Computed values

LAK on r²SCAN geometries gives an O atom (bonded to 2 In, 1 Ga and 1 Zn; 2.63 Å from the defect) at an O vacancy holding one H (charge -1; as H on metal; the missing O was bonded to 2 In, 1 Ga and 1 Zn; nearest metals Ga at 1.8 Å, In at 2.1 Å, In at 2.2 Å, Zn at 2.2 Å and In at 3.5 Å) in a-InGaZnO (In:Ga:Zn = 5:1:3) (remark: such values missed their lab check; a learned potential made the glass; it may ionize in a larger cell; metals trap two of the electrons, and in HSE06 such forms are almost never as stable as charge +1) a ¹⁷O NMR quadrupolar coupling parameter C_Q of -1.53 MHz. HSE06 on r²SCAN geometries gives an O atom (bonded to 4 Zn at 1.96 to 2.01 Å) in amorphous gallium zinc oxide with an atomic Ga:Zn ratio of 1:5 (quenched, defect-free, sample ID 6) (remark: such values missed their lab check; a learned potential made the glass) a ¹⁷O NMR quadrupolar coupling parameter C_Q of 2.04 MHz. HSE06 on r²SCAN geometries predicts that an O atom (bonded to 3 Ga; 3.04 Å from the defect) at an O vacancy with two H 2.7 and 4.2 Å away (charge +2; as one H on metal and a hydroxyl; the missing O was bonded to 3 Ga; the metals nearest to the vacant site are Ga at 2.0 Å, Ga at 2.1 Å, Ga at 2.4 Å, Ga at 2.8 Å and Ga at 3.4 Å) in amorphous gallium zinc oxide with an atomic Ga:Zn ratio of 5:1 (remark: such values missed their lab check; a learned potential made the glass) has a ¹⁷O NMR quadrupolar coupling parameter C_Q of 6.42 MHz. r2SCAN predicts that an O atom (bonded to 1 In and 3 Zn at 1.99 to 2.10 Å) in amorphous indium zinc oxide with an atomic In:Zn ratio of 1:1 (quenched, defect-free, sample ID 7) (remark: such values missed their lab check; a learned potential made the glass; the sign means little, as η is near 1) has a ¹⁷O NMR quadrupolar coupling parameter C_Q of 2.79 MHz and an electric-field-gradient (EFG) asymmetry η of 0.94. LAK on r²SCAN geometries gives an O atom (bonded to 2 Ga and 1 Zn; 2.95 Å from the defect) at an O vacancy holding one H (charge +1; as H on metal; the missing O was bonded to 3 Ga; nearest metals Ga at 1.8 Å, Ga at 1.9 Å, Ga at 2.9 Å, Ga at 3.5 Å and Zn at 3.5 Å) in amorphous Ga-Zn oxide (Ga:Zn = 2:1) (remark: such values missed their lab check; a learned potential made the glass) a ¹⁷O NMR quadrupolar coupling parameter C_Q of 5.67 MHz. LAK on r²SCAN geometries predicts that an O atom (bonded to 2 In and 2 Zn; 2.60 Å from the defect) at interstitial H (charge -1; as a hydroxyl; nearest metals Zn at 2.4 Å, Zn at 2.7 Å, Zn at 2.7 Å, In at 2.8 Å and In at 2.9 Å) in amorphous indium zinc oxide with an atomic In:Zn ratio of 2:1 (remark: such values missed their lab check; a learned potential made the glass; it may ionize in a larger cell; metals trap two of the electrons, and in HSE06 such forms are almost never as stable as charge +1; includes a lasting rearrangement of the glass) has a ¹⁷O NMR quadrupolar coupling parameter C_Q of -2.45 MHz. HSE06 on r²SCAN geometries gives an O atom (neighbours In at 2.05 Å (which has 6 O), In at 2.12 Å (6 O), In at 2.17 Å (6 O), In at 2.65 Å (5 O); 2.75 Å from the defect) at an O vacancy (charge 0; the missing O was bonded to 2 In and 1 Ga; nearest metals In at 1.6 Å, Ga at 1.7 Å, In at 2.6 Å, In at 3.3 Å and In at 3.6 Å) in amorphous indium gallium oxide with an atomic In:Ga ratio of 2:1 (remark: such values missed their lab check; a learned potential made the glass) a ¹⁷O NMR quadrupolar coupling parameter C_Q of -4.18 MHz and an electric-field-gradient (EFG) asymmetry η of 0.68. HSE06 on r²SCAN geometries gives an O atom (bonded to 2 Ga and 1 Zn; 3.24 Å from the defect) at an O vacancy with one H 3.5 Å away (charge -1; as H on metal; the missing O was bonded to 1 In and 2 Ga; the metals nearest to the vacant site are In at 1.5 Å, Ga at 1.7 Å, In at 2.6 Å, Ga at 2.9 Å and Ga at 3.2 Å) in amorphous In-Ga-Zn oxide (In:Ga:Zn = 1:2:1) (remark: such values missed their lab check; a learned potential made the glass; metals trap two of the electrons, and in HSE06 such forms are almost never as stable as charge +1) a ¹⁷O NMR quadrupolar coupling parameter C_Q of 4.02 MHz. HSE06 on r²SCAN geometries predicts that an O atom (bonded to 3 In and 1 Zn at 2.00 to 2.28 Å) in a-InGaZnO (In:Ga:Zn = 5:1:6) (quenched, defect-free, sample ID 5) (remark: such values missed their lab check; a learned potential made the glass; the sign means little, as η is near 1) has a ¹⁷O NMR quadrupolar coupling parameter C_Q of 1.86 MHz. r2SCAN gives an O atom (bonded to 1 In and 3 Zn at 1.96 to 2.10 Å) in amorphous indium zinc oxide with an atomic In:Zn ratio of 1:5 (quenched, defect-free, sample ID 4) (remark: such values missed their lab check; a learned potential made the glass; the sign means little, as η is near 1) a ¹⁷O NMR quadrupolar coupling parameter C_Q of 3.15 MHz and an electric-field-gradient (EFG) asymmetry η of 0.92. LAK on r²SCAN geometries predicts that an O atom (bonded to 2 In and 2 Ga; 3.60 Å from the defect) at an O vacancy holding two H (charge +2; as one H on metal and a hydroxyl; the missing O was bonded to 3 In and 1 Zn; nearest metals In at 2.1 Å, In at 2.3 Å, Zn at 2.3 Å, In at 2.6 Å and Ga at 3.3 Å) in amorphous In-Ga-Zn oxide (In:Ga:Zn = 4:1:1) (remark: such values missed their lab check; a learned potential made the glass) has a ¹⁷O NMR quadrupolar coupling parameter C_Q of -3.56 MHz. r2SCAN gives an O atom (bonded to 3 In and 1 Zn; 3.64 Å from the defect) at an O vacancy (charge +2; the missing O was bonded to 2 Ga and 1 Zn; nearest metals Zn at 2.1 Å, Ga at 2.4 Å, Zn at 2.9 Å, Ga at 2.9 Å and In at 3.1 Å) in amorphous InGaZnO4 (remark: such values missed their lab check; a learned potential made the glass) a ¹⁷O NMR quadrupolar coupling parameter C_Q of -3.16 MHz and an electric-field-gradient (EFG) asymmetry η of 0.32. HSE06 on r²SCAN geometries gives an O atom (bonded to 1 Ga and 2 Zn; 3.04 Å from the defect) at interstitial H (charge -1; as a hydroxyl; nearest metals Zn at 2.4 Å, Zn at 2.4 Å, Zn at 2.4 Å, Zn at 2.7 Å and Ga at 2.9 Å) in amorphous gallium zinc oxide with an atomic Ga:Zn ratio of 1:2 (remark: such values missed their lab check; a learned potential made the glass; it may ionize in a larger cell; metals trap two of the electrons, and in HSE06 such forms are almost never as stable as charge +1; includes a lasting rearrangement of the glass) a ¹⁷O NMR quadrupolar coupling parameter C_Q of 5.64 MHz. HSE06 on r²SCAN geometries gives an O atom (bonded to 2 In and 2 Zn; 3.65 Å from the defect) at an O vacancy holding one H (charge +1; as H on metal; the missing O was bonded to 4 Zn; nearest metals Zn at 1.9 Å, Zn at 1.9 Å, Zn at 2.4 Å, Zn at 3.1 Å and Zn at 3.2 Å) in amorphous In-Zn oxide (In:Zn = 1:2) (remark: such values missed their lab check; a learned potential made the glass; the sign means little, as η is near 1) a ¹⁷O NMR quadrupolar coupling parameter C_Q of 2.20 MHz. LAK on r²SCAN geometries gives an O atom (bonded to 3 Ga; 2.64 Å from the defect) at interstitial H (charge -1; as H on metal; nearest metals Ga at 1.5 Å, Zn at 2.1 Å, Ga at 2.7 Å, Zn at 2.9 Å and Ga at 3.1 Å) in amorphous gallium zinc oxide with an atomic Ga:Zn ratio of 1:1 (remark: such values missed their lab check; a learned potential made the glass; usually not the lowest form at this charge; includes a lasting rearrangement of the glass) a ¹⁷O NMR quadrupolar coupling parameter C_Q of 4.67 MHz. HSE06 on r²SCAN geometries gives an O atom (bonded to 3 Ga; 3.82 Å from the defect) at an O vacancy holding one H (charge -1; as H on metal; the missing O was bonded to 2 Ga and 1 Zn; nearest metals Ga at 1.3 Å, Ga at 1.7 Å, Zn at 2.1 Å, Ga at 3.0 Å and Ga at 3.5 Å) in a-InGaZnO (In:Ga:Zn = 1:4:1) (remark: such values missed their lab check; a learned potential made the glass; metals trap two of the electrons, and in HSE06 such forms are almost never as stable as charge +1) a ¹⁷O NMR quadrupolar coupling parameter C_Q of 6.76 MHz. HSE06 on r²SCAN geometries predicts that an O atom (bonded to 3 Ga; 3.43 Å from the defect) at an O vacancy holding two H (charge +2; as one H on metal and a hydroxyl; the missing O was bonded to 3 Ga; nearest metals Ga at 1.9 Å, Ga at 2.3 Å, Ga at 2.5 Å, Ga at 2.7 Å and Ga at 2.9 Å) in glassy Ga2O3 (remark: such values missed their lab check; a learned potential made the glass) has a ¹⁷O NMR quadrupolar coupling parameter C_Q of 5.49 MHz. HSE06 on r²SCAN geometries predicts that an O atom (bonded to 3 In; 3.19 Å from the defect) at interstitial H (charge -1; as a hydroxyl; nearest metals Zn at 2.5 Å, In at 2.8 Å, In at 3.0 Å, In at 3.1 Å and Zn at 3.2 Å) in a-InGaZnO (In:Ga:Zn = 2:1:2) (remark: such values missed their lab check; a learned potential made the glass; metals trap two of the electrons, and in HSE06 such forms are almost never as stable as charge +1) has a ¹⁷O NMR quadrupolar coupling parameter C_Q of 3.11 MHz. HSE06 on r²SCAN geometries predicts that an O atom (bonded to 2 In and 2 Zn at 1.97 to 2.15 Å) in amorphous In-Ga-Zn oxide (In:Ga:Zn = 2:1:3) (defect-free, quenched sample 7) (remark: such values missed their lab check; a learned potential made the glass) has a ¹⁷O NMR quadrupolar coupling parameter C_Q of 2.14 MHz. LAK on r²SCAN geometries gives an O atom (bonded to 4 Ga; to 3 Ga without the defect; 3.19 Å from the defect) at an O vacancy holding one H (charge -1; as H on metal; the missing O was bonded to 2 Ga; nearest metals Ga at 1.4 Å, Ga at 1.7 Å, Ga at 2.6 Å, In at 2.9 Å and In at 3.5 Å) in amorphous In-Ga oxide (In:Ga = 1:2) (remark: such values missed their lab check; a learned potential made the glass; metals trap two of the electrons, and in HSE06 such forms are almost never as stable as charge +1) a ¹⁷O NMR quadrupolar coupling parameter C_Q of -3.70 MHz. r2SCAN gives an O atom (bonded to 1 In and 2 Ga; 3.11 Å from the defect) at an O vacancy (charge +2; the missing O was bonded to 2 In, 1 Ga and 1 Zn; nearest metals In at 2.3 Å, In at 2.6 Å, Zn at 2.7 Å, Ga at 2.7 Å and In at 3.4 Å) in a-InGaZnO (In:Ga:Zn = 2:3:1) (remark: such values missed their lab check; a learned potential made the glass) a ¹⁷O NMR quadrupolar coupling parameter C_Q of 4.84 MHz and an electric-field-gradient (EFG) asymmetry η of 0.38. r2SCAN predicts that an O atom (bonded to 2 In, 1 Ga and 1 Zn at 1.88 to 2.22 Å) in a-InGaZnO (In:Ga:Zn = 1:1:2) (quenched, defect-free, sample ID 7) (remark: such values missed their lab check; a learned potential made the glass) has a ¹⁷O NMR quadrupolar coupling parameter C_Q of -2.05 MHz and an electric-field-gradient (EFG) asymmetry η of 0.56. r2SCAN predicts that an O atom (bonded to 1 In, 1 Ga and 1 Zn at 1.83 to 2.17 Å) in a-InGaZnO (In:Ga:Zn = 1:3:2) (quenched, defect-free, sample ID 6) (remark: such values missed their lab check; a learned potential made the glass) has a ¹⁷O NMR quadrupolar coupling parameter C_Q of 5.34 MHz and an electric-field-gradient (EFG) asymmetry η of 0.22. LAK on r²SCAN geometries gives an O atom (bonded to 2 In and 2 Zn; 3.70 Å from the defect) at an O vacancy holding one H (charge -1; as H on metal; the missing O was bonded to 1 In and 3 Zn; nearest metals Zn at 1.9 Å, Zn at 2.1 Å, Zn at 2.1 Å, In at 2.2 Å and Zn at 3.1 Å) in amorphous In-Zn oxide (In:Zn = 1:3) (remark: such values missed their lab check; a learned potential made the glass; it may ionize in a larger cell; metals trap two of the electrons, and in HSE06 such forms are almost never as stable as charge +1) a ¹⁷O NMR quadrupolar coupling parameter C_Q of 2.54 MHz.